Computed values

Cd5Se4Te (P3m1, No. 156) by G₀W₀@r2SCAN (with r2SCAN's spin-orbit coupling added) → computed spin-orbit-corrected G0W0 minimum direct gap 0.78 eV, computed energy difference between the lowest direct and fundamental quasiparticle gaps (G₀W₀ including spin–orbit coupling) 0.00 eV
CdInBr3 (Pnma) by G₀W₀@r2SCAN (with r2SCAN's spin-orbit coupling added) → computed spin-orbit-corrected G0W0 minimum direct gap 3.62 eV, computed energy difference between the lowest direct and fundamental quasiparticle gaps (G₀W₀ including spin–orbit coupling) 0.10 eV
orthorhombic perovskite BiInO3 (Pna21, No. 33) by G₀W₀@r2SCAN (with r2SCAN's spin-orbit coupling added) → computed spin-orbit-corrected G0W0 minimum direct gap 4.09 eV, computed energy difference between the lowest direct and fundamental quasiparticle gaps (G₀W₀ including spin–orbit coupling) 0.07 eV
O5Pb2W (C2/m, No. 12) by G₀W₀@r2SCAN (with r2SCAN's spin-orbit coupling added) → computed spin-orbit-corrected G0W0 minimum direct gap 4.83 eV, computed energy difference between the lowest direct and fundamental quasiparticle gaps (G₀W₀ including spin–orbit coupling) 0.22 eV
HfMgO3 (R3c, No. 161) by G₀W₀@r2SCAN (with r2SCAN's spin-orbit coupling added) → computed spin-orbit-corrected G0W0 minimum direct gap 7.65 eV, computed energy difference between the lowest direct and fundamental quasiparticle gaps (G₀W₀ including spin–orbit coupling) 0.00 eV
CdSe3Zn2 (Cc, No. 9) by G₀W₀@r2SCAN (with r2SCAN's spin-orbit coupling added) → computed spin-orbit-corrected G0W0 minimum direct gap 2.18 eV, computed energy difference between the lowest direct and fundamental quasiparticle gaps (G₀W₀ including spin–orbit coupling) 0.00 eV
S3Sb8Se9 (P-1, No. 2) by G₀W₀@r2SCAN (with r2SCAN's spin-orbit coupling added) → computed spin-orbit-corrected G0W0 minimum direct gap 1.54 eV, computed energy difference between the lowest direct and fundamental quasiparticle gaps (G₀W₀ including spin–orbit coupling) 0.08 eV
Ga5O12Sc3 (Ia-3d, No. 230) by G₀W₀@r2SCAN (with r2SCAN's spin-orbit coupling added) → computed spin-orbit-corrected G0W0 minimum direct gap 6.28 eV, computed energy difference between the lowest direct and fundamental quasiparticle gaps (G₀W₀ including spin–orbit coupling) 0.00 eV
SeTeZn2 (I-42d, No. 122) by G₀W₀@r2SCAN (with r2SCAN's spin-orbit coupling added) → computed spin-orbit-corrected G0W0 minimum direct gap 2.38 eV, computed energy difference between the lowest direct and fundamental quasiparticle gaps (G₀W₀ including spin–orbit coupling) 0.00 eV
Sr2Hf3O8 (C2/m) by G₀W₀@r2SCAN (with r2SCAN's spin-orbit coupling added) → computed spin-orbit-corrected G0W0 minimum direct gap 6.95 eV, computed energy difference between the lowest direct and fundamental quasiparticle gaps (G₀W₀ including spin–orbit coupling) 0.20 eV
perovskite LaO3Sc by G₀W₀@r2SCAN (with r2SCAN's spin-orbit coupling added) → computed spin-orbit-corrected G0W0 minimum direct gap 6.97 eV, computed energy difference between the lowest direct and fundamental quasiparticle gaps (G₀W₀ including spin–orbit coupling) 0.00 eV
AgAlMg2Te4 (I-42m, No. 121) by G₀W₀@r2SCAN (with r2SCAN's spin-orbit coupling added) → computed spin-orbit-corrected G0W0 minimum direct gap 2.99 eV, computed energy difference between the lowest direct and fundamental quasiparticle gaps (G₀W₀ including spin–orbit coupling) 0.00 eV
Zn2GeSe4 (I-42m) by G₀W₀@r2SCAN (with r2SCAN's spin-orbit coupling added) → computed spin-orbit-corrected G0W0 minimum direct gap 2.78 eV, computed energy difference between the lowest direct and fundamental quasiparticle gaps (G₀W₀ including spin–orbit coupling) 0.00 eV
Zn3PI2Br (Pm) by G₀W₀@r2SCAN (with r2SCAN's spin-orbit coupling added) → computed spin-orbit-corrected G0W0 minimum direct gap 3.04 eV, computed energy difference between the lowest direct and fundamental quasiparticle gaps (G₀W₀ including spin–orbit coupling) 0.00 eV
CdMg2Te5Zn2 (C2, No. 5) by G₀W₀@r2SCAN (with r2SCAN's spin-orbit coupling added) → computed spin-orbit-corrected G0W0 minimum direct gap 2.68 eV, computed energy difference between the lowest direct and fundamental quasiparticle gaps (G₀W₀ including spin–orbit coupling) 0.00 eV
InSbSe3 (Pnma) by G₀W₀@r2SCAN (with r2SCAN's spin-orbit coupling added) → computed spin-orbit-corrected G0W0 minimum direct gap 1.82 eV, computed energy difference between the lowest direct and fundamental quasiparticle gaps (G₀W₀ including spin–orbit coupling) 0.18 eV